First-principles data

At the r²SCAN with semicore states level, an O atom (bonded to 1 In, 1 Ga and 2 Zn at 1.88 to 2.44 Å) in InGaZnO4 in the amorphous state (no defects, quench #7) (remark: such values missed their lab check; a learned potential made the glass; the sign means little, as η is near 1) shows a quadrupole coupling C_Q of ¹⁷O of -2.14 MHz.